Calculated properties

reaction Ru(cymene)(tmm)* + O* → Ru(cymene)* + CH2C(CH2)CH2O* on Ru(0001) precovered with 7.5 O per nm², 1.59 nm² cell, cymene: p-cymene, tmm: trimethylenemethane | rev-vdW-DF2 (remark: this method missed its lab check on clean surfaces' barriers; the clean surface's value is doubtful; only an estimate, as no saddle converged; the clean surface's cell may differ in width) | ΔE_TS relative to the clean surface (gas-phase reference for both): 0.53 eV
HCOOH(ads) → HCOO(ads) + H(ads) on Mo(110) at an O precoverage of 10.7 nm⁻², 1.12 nm² cell | r2SCAN+rVV10//rev-vdW-DF2 (remark: the same calculation in rev-vdW-DF2 missed its lab check on clean surfaces' barriers; the layer has a lower arrangement that the search missed; counts from the reactant's rearranged layer; the top may be too high, as its layer is in a higher form than the reactant's) | ΔE_TS relative to the clean surface (gas-phase reference for both): 1.04 eV